Within harmonic transition-state theory on optB88-vdW//rev-vdW-DF2, cyclo[CCCCHCHCH]* → CCHCHCHCC* on Rh(100) (remark: the same calculation in rev-vdW-DF2 missed its lab check on barriers) is found to have a log10 of the forward rate constant in s⁻¹ (200 °C) of 5.2, a log10 of the forward rate constant in s⁻¹ (300 °C) of 6.6, a log10 of the forward rate constant in s⁻¹ (400 °C) of 7.6 and a log10 of the backward rate constant in s⁻¹ (300 °C) of -5.7.

Within HISS, the Sn–S complex (SnSi–SO) in quartz (SiO2) (P3_221) (total magnetization (μB): 0 for q = +2, 1 for q = +1, metastable minimum for q = +2) (remark: it has rearranged away from the named sites; one charge is never the lowest (negative U); this method missed its lab check) is found to have a transition level above valence band (+2/+1) of 1.04 eV and a transition level below conduction band (+2/+1) of 7.94 eV.

Within DFT-HSE06, a substitutional W impurity at the In site (WIn) in InGaZnO4 (P2/m) (Ga and Zn ordered in rows, charge +1, spin 1, on the In site with 6 O at a mean 2.19 Å, about C2h symmetry, nucleus: O with 1 Ga at 1.95 Å and 3 In at 2.20 to 2.24 Å, 3.99 Å from the atom with the most spin, mean of 2 alike) (remark: sensitive to the k-mesh) is found to have a principal ¹⁷O hyperfine value (smallest in size) of -3.05 MHz, a principal ¹⁷O hyperfine value (middle in size) of -4.08 MHz, a principal ¹⁷O hyperfine value (largest in size) of -4.39 MHz and a core-polarization part of the isotropic ¹⁷O hyperfine coupling of 0.54 MHz.

A substitutional K impurity at the Al site (KAl) in ordered AlSb0.5As0.5 (P-4m2) (ordered alloy) was studied in r²SCAN+rVV10, where its distance from the K atom to its nearest neighbour, Sb (charge +1) equals 3.06 Å, its displacement of the K atom from the lattice site (charge +1) equals 1.01 Å, its distance from the K atom to its nearest neighbour, As (charge 0) equals 2.90 Å, its displacement of the K atom from the lattice site (charge 0) equals 1.06 Å, its distance from the K atom to its nearest neighbour, As (charge -1) equals 2.90 Å and its displacement of the K atom from the lattice site (charge -1) equals 1.09 Å.

An O atom (bonded to 4 Zn; 3.70 Å from the defect) at an O vacancy holding two H (charge +2; as one H on metal and a hydroxyl; the missing O was bonded to 2 Ga and 1 Zn; nearest metals Ga at 1.7 Å, Zn at 2.0 Å, Ga at 2.9 Å, Zn at 3.0 Å and Ga at 3.3 Å) in amorphous Ga-Zn mixed oxide with a molar Ga-to-Zn ratio of 1:5 was studied in DFT-r2SCAN (remark: such values missed their lab check; a learned potential made the glass; the sign means little, as η is near 1), where its quadrupole coupling C_Q of ¹⁷O equals -3.64 MHz and its field-gradient asymmetry η equals 0.94.

Within HSE06 on r²SCAN geometries, an In atom (bonded to 6 O; 2.72 Å from the defect) at an O vacancy with one H 3.4 Å away (charge -1; as H on metal; the missing O was bonded to 1 In, 1 Ga and 2 Zn; the metals nearest to the vacant site are In at 1.4 Å, In at 2.1 Å, In at 2.1 Å, Zn at 3.0 Å and Ga at 3.4 Å) in non-crystalline In–Ga–Zn oxide with [In]:[Ga]:[Zn] = 4:2:3 (remark: such values missed their lab check, which had only other elements; a learned potential made the glass; metals trap two of the electrons, and in HSE06 such forms are almost never as stable as charge +1; the sign means little, as η is near 1) is found to have a quadrupole coupling C_Q of ¹¹⁵In of -148 MHz.

Within DFT-r2SCAN, the (110) surface of CoAl (Pm-3m) (16.0 Å slab, relaxed in the 1×1 cell, cut between atomic planes 1.99 Å apart, with Co and Al outermost on both sides) is found to have a work function of 4.94 eV.

Within DD-PBE0 on HSE06 geometries, Mg on Si's site next to Sc on Si's site in 4H-SiC (P63mc) (4H polytype, charge -1, spin 1, on the hexagonal site of Si and the quasi-cubic site of Si, about C1 symmetry, nucleus: Si with 4 C at 1.81 to 1.89 Å, 1.81 Å from the atom with the most spin) (remark: the ground state is unsure) is found to have a net spin on the atom (in its Voronoi cell) of 0.006 electrons.

An ordered monolayer of the carboxylic acid C7HF5O2 (R-COOH → RCOO* + ½ H2, R = pentafluorophenyl) on bare W(110) was studied in rev-vdW-DF2 (remark: this kind of calculation missed its lab check; at one density or more, a carboxylate has bent over, and binds through its carbon too), where its packing density with the lowest energy per molecule (out of 2.83, 3.54 and 4.04) equals 4.04 molecules/nm².

An O atom (bonded to 2 In and 2 Ga; 3.22 Å from the defect) at an O vacancy (charge +2; the missing O was bonded to 2 In and 2 Ga; nearest metals Ga at 2.2 Å, Ga at 2.3 Å, In at 2.3 Å, In at 2.4 Å and Ga at 3.6 Å) in amorphous In-Ga oxide (In:Ga = 3:1) was studied in HSE06 on r²SCAN geometries (remark: such values missed their lab check; a learned potential made the glass), where its quadrupole coupling C_Q of ¹⁷O equals 3.28 MHz.

Within PBE0-D3(BJ) on r²SCAN+rVV10 geometries, the reaction Si-N + HCl → Si-Cl + H-N of one molecule with one Si-N bond in silicon-rich amorphous SiN:H containing 13 at.% hydrogen (modeled as Si52N56H16) (average of 3 typical bonds) (remark: the same calculation in r2SCAN+rVV10 missed its lab check on reaction energies; the glass is a bond-switching model; many such bonds gave no path; at some sites the attacked bond doesn't fully break) is found to have a reaction energy (from the free gas and the empty glass, negative if favourable) of 0.48 eV.

Within r²SCAN+rVV10, SiH2Cl2 adsorbed on the clean adatom–rest-atom reconstructed Si(111)-(2×2) surface (adsorbed as the whole molecule, 0.65 per square nanometre) (remark: at best metastable, as a reacted form is lower in r2SCAN+rVV10) is found to have a deformation energy of the surface of 0.00 eV, a deformation energy of the adsorbate of 0.00 eV, an interaction energy of the deformed adsorbate and surface of -0.40 eV, a nonlocal dispersion term of the adsorption energy of -0.25 eV, a zero-point energy change on adsorption of 0.01 eV and a highest harmonic wavenumber of the adsorbate of 2271 cm-1.